Calculated properties

[band alignment (HSE06, as a correction to r²SCAN+rVV10)] trigonal Mo3Cd3Sr4Ba2O18 (P-3), (0001)-oriented surface, against: GaAs: electron injection barrier from GaAs at the most stable face (HSE06) = 1.74 eV, Ev(GaAs) − Ev (HSE06, lowest-energy facet) = 0.59 eV, HSE06 min(CBO, VBO) vs. GaAs = 0.59 eV
[band alignment (HSE06, as a correction to r²SCAN+rVV10)] rhombohedral gallium trifluoride, (01-12)-oriented surface, against: GaAs (remark: about 1.1 eV more on a face of like energy): electron injection barrier from GaAs at the most stable face (HSE06) = -2.11 eV, HSE06 min(CBO, VBO) vs. GaAs = -2.11 eV
[band alignment (HSE06, as a correction to r²SCAN+rVV10)] monoclinic MoCdSrBaO6 (P2_1), (001)-oriented surface, against: GaAs (remark: from the mean of two faces 2.3 eV apart; about 1.6 eV less on a face of like energy): electron injection barrier from GaAs at the most stable face (HSE06) = 1.73 eV
[band alignment (HSE06, as a correction to r²SCAN+rVV10)] trigonal PrRb2Te2Br (P-3m1), (01-12)-oriented surface, against: GaAs (remark: 4f levels left out): electron injection barrier from GaAs at the most stable face (HSE06) = 1.25 eV, Ev(GaAs) − Ev (HSE06, lowest-energy facet) = -0.52 eV, HSE06 min(CBO, VBO) vs. GaAs = -0.52 eV
[band alignment (HSE06, as a correction to r²SCAN+rVV10)] monoclinic BeAs2O6 (C2/c), (110)-oriented surface, against: GaAs: electron injection barrier from GaAs at the most stable face (HSE06) = -1.77 eV, Ev(GaAs) − Ev (HSE06, lowest-energy facet) = 5.48 eV, HSE06 min(CBO, VBO) vs. GaAs = -1.77 eV
[band alignment (HSE06, as a correction to r²SCAN+rVV10)] GaOCl (Pca21), (010) surface, against: GaAs: electron injection barrier from GaAs at the most stable face (HSE06) = -0.97 eV, Ev(GaAs) − Ev (HSE06, lowest-energy facet) = 3.70 eV, HSE06 min(CBO, VBO) vs. GaAs = -0.97 eV